## CuBr(110) [F4̄3m]/Ga₂AsP(112) [P4̄m2] [zincblende (110)] heterostructure, fit 2
r2SCAN+rVV10 with HSE06 band edges results
remark: not checked against measurements
valence band offset Ev(film) − Ev(substrate): -0.47 eV
conduction band offset Ec(film) − Ec(substrate): -0.05 eV

## MgS(100) [Fm3̄m]/BaMoO₄(001) [I4₁/a] heterostructure
r2SCAN+rVV10 with HSE06 band edges results
valence band offset Ev(film) − Ev(substrate): 2.86 eV
conduction band offset Ec(film) − Ec(substrate): 1.17 eV

## P63/mmc Ti3SiC2(10-12) on Fm-3m PbSe(100)
r2SCAN+rVV10 results
remark: this method failed a lab check: work of separation
W_sep: 1.13 J m⁻²

## amorphous Hf0.6Be0.4O1.6 on GaN
r2SCAN with hybrid band edges results
remark: a learned potential made the glass; this method failed a lab check: barrier for electrons
conduction band offset Ec(insulator) − Ec(semiconductor): 1.956 eV

## Ti₂N/SiGe(110)
r²SCAN results
interfacial energy: 1.12 J m⁻²

## V₃B₂(100) [P4/mbm] on top of Ni₃Si(110) [Pm3̄m]
r2SCAN+rVV10 results
W_sep: 5.86 J m⁻²
shortest interatomic distance across the interface: 1.96 Å
contact potential Vc: -0.83 eV

## amorphous SiO₂/largely crystalline HfO₂ with a mixed oxide layer of 75% Na and 25% Dy
r2SCAN with HSE06's opening results
remark: a learned potential made the glass; 4f levels left out
computed slab band gap: 4.610 eV

## Ni₃Si(100) [Pm3̄m] on top of LiNbO₃(112̄0) [R3c]
r2SCAN+rVV10 results
remark: this method failed a lab check: work of separation
W_sep: 1.95 J m⁻²

## junction between CdS₁₋ₓSeₓ (x = 0.625) and ZnₓCd₁₋ₓSe (x = 0.4375), (110) orientation, at the in-plane lattice constant of ZnTe
HSE06+SOC results
conduction band offset Ec(second layer) − Ec(first layer): 0.090 eV
valence band offset Ev(first layer) − Ev(second layer): -0.196 eV
computed band gap of the first layer: 1.526 eV
computed band gap of the second layer: 1.420 eV

## TaN-terminated TaN(112̄1) (ε-TaN type) covered by Tl(0001)
r2SCAN+rVV10 results
W_sep: 1.46 J m⁻²
work of adhesion (lesser of the work of separation and twice the metal surface energy): 0.94 J m⁻²
Young–Dupré contact angle: 0 degrees
separation between the metal and substrate slabs: 2.34 Å

## Co/CdTe(110)
r2SCAN with HSE06 band edges results
remark: this method failed a lab check: a barrier's change between two contacts on one III–V crystal; this method failed a lab check: a barrier's change between two nitrides or other such compounds on Si or Ge
electron Schottky barrier: 0.23 eV
hole Schottky barrier: 1.02 eV
expt.: Co on CdTe: Schottky barrier for electrons = 0.7 eV (single crystal, n-type, chemically etched (Br in methanol) surface, approximate, I-V)

## Sr(101̄0) [P6₃/mmc] on top of RbBr(100) [Fm3̄m]
r2SCAN+rVV10 results
shortest interatomic distance across the interface: 3.28 Å
interface dipole potential step ΔV: 1.30 eV

## bilayer with MoₓW₁₋ₓTe₂ (x = 0.5) on top of ZrSeS
HSE06 with r2SCAN's spin-orbit shift results
remark: unreliable, as it has next to no gap
computed band gap of the bottom layer: 1.376 eV
computed band gap of the top layer: 1.286 eV

## bilayer with PtSeS on top of MoₓW₁₋ₓTe₂ (x = 0.25)
r2SCAN+rVV10 with HSE06 band edges results
conduction band offset Ec(top layer) − Ec(bottom layer): -0.847 eV

## Ti₅Si₃(101̄1) [P6₃/mcm]/Si₃N₄(101̄0) [P31c] stack
r2SCAN+rVV10 with HSE06 band edges results
remark: this method failed a lab check: a barrier's change between two metals on one substrate
electron Schottky barrier: 3.77 eV
hole Schottky barrier: 2.38 eV

## RhSn/Si(110)
r2SCAN with HSE06 band edges results
remark: this method failed its lab check
electron Schottky barrier: 0.60 eV
hole Schottky barrier: 0.51 eV